HSE06 hybrid DFT predicts that HfNb2TiO8 (No. 10) has a calculated band gap of 0.00 eV. DFT (PBEsol) gives MgTaO3 (No. 63) a calculated band gap of 0.00 eV.